DFT results

Zn2PtO4 [Cmmm, no. 65] by PBEsol => volumetric mass density 8.098 g/cm3, mean nearest-neighbor separation 2.055 angstrom, lattice parameter along the a axis 6.009 angstrom, b lattice parameter 8.672 angstrom, c 3.068 angstrom, average of the 6 shortest interatomic distances from the Zn site 2.161 angstrom
CoFe3N4 [Pmm2] by r2SCAN => volumetric mass density 6.291 g/cm3, mean nearest-neighbor separation 1.812 angstrom
Ga2B3N3P2 [I-4m2, no. 119] by r2SCAN => volumetric mass density 4.458 g/cm3, mean nearest-neighbor separation 1.808 angstrom, lattice parameter along the a axis 3.013 angstrom, c 22.64 angstrom, average of the 2 shortest interatomic distances from the Ga site 1.935 angstrom
tin dioxide [I-42d, no. 122] by PBEsol => volumetric mass density 3.796 g/cm3, mean nearest-neighbor separation 1.955 angstrom, lattice parameter along the a axis 5.791 angstrom, c 7.863 angstrom, average of the 4 shortest interatomic distances from the Sn site 1.955 angstrom [experimental value: SnO2 (tetragonal, P42/mnm): density = 6950 kg/m³ (293 K)]
Ag4SeS [R-3m, no. 166] by PBEsol => volumetric mass density 7.898 g/cm3, mean nearest-neighbor separation 2.623 angstrom, lattice parameter along the a axis 4.293 angstrom, c 42.87 angstrom, mean distance between the Ag site and its first-shell neighbors 2.758 angstrom [experimental value: Ag4SeS (aguilarite, P21/c): density = 7.59 g/cm³]
ZnH12TeO9 [R3] by PBEsol => volumetric mass density 2.959 g/cm3, mean nearest-neighbor separation 1.172 angstrom, lattice parameter along the a axis 8.943 angstrom, c 8.485 angstrom, average of the 6 shortest interatomic distances from the Zn site 2.111 angstrom
niobium diarsenide [Pa-3, no. 205] by r2SCAN => volumetric mass density 6.283 g/cm3, mean nearest-neighbor separation 2.569 angstrom, lattice parameter along the a axis 6.355 angstrom, min. NN distance for Nb 2.657 angstrom [experimental value: NbAs2 (monoclinic, C2/m): density = 7.41 g/cm³]
TlInCuCl2Br2 [I4mm, no. 107] by PBEsol => volumetric mass density 5.785 g/cm3, mean nearest-neighbor separation 2.656 angstrom
samarium disulfide [P21/c, no. 14] by PBEsol => volumetric mass density 5.859 g/cm3, mean nearest-neighbor separation 2.556 angstrom, lattice parameter along the a axis 7.992 angstrom, b lattice parameter 3.926 angstrom, c 7.749 angstrom, β angle of the conventional unit cell 90.16 degrees [experimental value: SmS2 (cubic): density = 5.66 g/cm³]
Co7Au2 [P-31m] by PBEsol => volumetric mass density 12.36 g/cm3, mean nearest-neighbor separation 2.437 angstrom, lattice parameter along the a axis 4.484 angstrom, c 6.221 angstrom, average of the 12 shortest interatomic distances from the Co site 2.560 angstrom
PbI2 [Pnma] by PBEsol => volumetric mass density 5.885 g/cm3, mean nearest-neighbor separation 3.190 angstrom, lattice parameter along the a axis 15.56 angstrom, b lattice parameter 4.573 angstrom, c 7.313 angstrom, average of the 7 shortest interatomic distances from the Pb site 3.403 angstrom [experimental value: PbI2 (hexagonal, P-3m1): density = 6160 kg/m³ (298 K)]
InGaO3 [C2/c, no. 15] by HSE06 => volumetric mass density 6.256 g/cm3, mean nearest-neighbor separation 1.897 angstrom, lattice parameter along the a axis 9.872 angstrom, b lattice parameter 9.303 angstrom, c 5.468 angstrom, β angle of the conventional unit cell 100.5 degrees
Cu3Pb3Se5Te [P3m1, no. 156] by r2SCAN => volumetric mass density 8.010 g/cm3, mean nearest-neighbor separation 2.765 angstrom, lattice parameter along the a axis 3.997 angstrom, c 20.00 angstrom, average of the 6 shortest interatomic distances from the Cu site 2.674 angstrom
La3AuN3 [P4/mmm, no. 123] by r2SCAN => volumetric mass density 8.423 g/cm3, mean nearest-neighbor separation 2.342 angstrom, lattice parameter along the a axis 3.767 angstrom, c 9.109 angstrom, average of the 2 shortest interatomic distances from the Au site 2.093 angstrom
TmMg3 [Pm-3m, no. 221] by PBEsol => volumetric mass density 3.949 g/cm3, mean nearest-neighbor separation 3.301 angstrom, lattice parameter along the a axis 4.668 angstrom, average of the 12 shortest interatomic distances from the Mg site 3.301 angstrom
Mg6BiSbN [F-43m, no. 216], biaxially strained by +2% in the (001) plane by r2SCAN => volumetric mass density 4.531 g/cm3, mean nearest-neighbor separation 2.386 angstrom, shortest Sb–neighbor distance in the first coordination shell 3.144 angstrom, first-shell Sb bond distance (max.) 3.223 angstrom, relative change in the (001) interplanar spacing -3.124 %
HfZr2NiSi4 [Pm, no. 6] by r2SCAN => volumetric mass density 6.638 g/cm3, mean nearest-neighbor separation 2.482 angstrom, lattice parameter along the a axis 5.088 angstrom, b lattice parameter 3.746 angstrom, c 7.078 angstrom, β angle of the conventional unit cell 99.44 degrees
LuZrSbO6 [P312, no. 149] by PBEsol => volumetric mass density 6.911 g/cm3, mean nearest-neighbor separation 2.042 angstrom, lattice parameter along the a axis 5.337 angstrom, c 4.714 angstrom, average of the 6 shortest interatomic distances from the Lu site 2.258 angstrom
Pt2NiAgGa4 [Pm, no. 6] by PBEsol => volumetric mass density 11.45 g/cm3, mean nearest-neighbor separation 2.501 angstrom, lattice parameter along the a axis 5.430 angstrom, b lattice parameter 4.034 angstrom, c 5.533 angstrom, β angle of the conventional unit cell 90.61 degrees
CrCo5 [P4/mmm] by PBEsol => volumetric mass density 9.252 g/cm3, mean nearest-neighbor separation 2.437 angstrom, lattice parameter along the a axis 2.442 angstrom, c 10.44 angstrom, min. NN distance for Co 2.435 angstrom
SrCaMoO5 [P1] by r2SCAN => volumetric mass density 3.892 g/cm3, mean nearest-neighbor separation 1.975 angstrom, lattice parameter along the a axis 4.516 angstrom, b lattice parameter 5.693 angstrom, c 6.101 angstrom, average of the 5 shortest interatomic distances from the Mo site 1.866 angstrom
Pd2B [I4/mcm, no. 140] by r2SCAN => volumetric mass density 10.55 g/cm3, mean nearest-neighbor separation 2.327 angstrom, lattice parameter along the a axis 5.386 angstrom, c 4.853 angstrom, average of the 15 shortest interatomic distances from the Pd site 2.726 angstrom [experimental value: Pd2B (orthorhombic, Pnnm): density = 9.93 g/cm³ (theoretical density from lattice)]
AgIn2BiSe2 [I-4m2, no. 119] by r2SCAN => volumetric mass density 6.206 g/cm3, mean nearest-neighbor separation 2.703 angstrom, lattice parameter along the a axis 4.482 angstrom, c 18.76 angstrom, average of the 4 shortest interatomic distances from the Ag site 2.665 angstrom
Co2WGe3 [P-4m2] by r2SCAN => volumetric mass density 9.830 g/cm3, mean nearest-neighbor separation 2.414 angstrom, lattice parameter along the a axis 3.963 angstrom, c 5.588 angstrom, average of the 4 shortest interatomic distances from the Ge site 2.436 angstrom
Co4Ni3Ir [P2/m, no. 10] by PBEsol => volumetric mass density 11.40 g/cm3, mean nearest-neighbor separation 2.446 angstrom, lattice parameter along the a axis 4.337 angstrom, b lattice parameter 2.502 angstrom, c 8.221 angstrom, β angle of the conventional unit cell 99.68 degrees
iron carbide [R-3c, no. 167] by r2SCAN => volumetric mass density 7.299 g/cm3, mean nearest-neighbor separation 1.933 angstrom, lattice parameter along the a axis 4.648 angstrom, c 13.10 angstrom, average of the 2 shortest interatomic distances from the Fe site 1.933 angstrom [experimental value: Fe3C (cementite, orthorhombic, Pnma): density = 7.7 g/cm³ (300 K, from 0-73 GPa compression fit, powder X-ray diffraction)]
VFe2 [Fd-3m, no. 227] by PBEsol (remark: doubtful) => volumetric mass density 8.024 g/cm3, mean nearest-neighbor separation 2.414 angstrom, lattice parameter along the a axis 6.457 angstrom, average of the 6 shortest interatomic distances from the Fe site 2.283 angstrom
Li2SnP2 [P-3m1, no. 164] by r2SCAN => volumetric mass density 3.633 g/cm3, mean nearest-neighbor separation 2.538 angstrom, lattice parameter along the a axis 3.930 angstrom, c 6.649 angstrom, average of the 7 shortest interatomic distances from the Li site 2.627 angstrom
zinc-blende ZnS [F-43m] by r2SCAN => volumetric mass density 4.140 g/cm3, mean nearest-neighbor separation 2.333 angstrom, lattice parameter along the a axis 5.387 angstrom, min. NN distance for Zn 2.333 angstrom [experimental value: density = 4.04 g/cm³ (blende, granular), a = 5.406 Å (zincblende)]
W2RuCu [P4/mmm, no. 123] by r2SCAN => volumetric mass density 15.51 g/cm3, mean nearest-neighbor separation 2.704 angstrom, lattice parameter along the a axis 3.824 angstrom, c 3.897 angstrom, average of the 12 shortest interatomic distances from the Cu site 2.721 angstrom
Au3Sn [I4/mmm, no. 139] by r2SCAN (remark: doubtful: two programs disagree under PBEsol) => volumetric mass density 15.43 g/cm3
Ti3Si3CN5 [P3m1, no. 156] by r2SCAN => volumetric mass density 4.215 g/cm3, mean nearest-neighbor separation 1.962 angstrom, lattice parameter along the a axis 2.903 angstrom, c 16.73 angstrom, average of the 6 shortest interatomic distances from the Si site 2.146 angstrom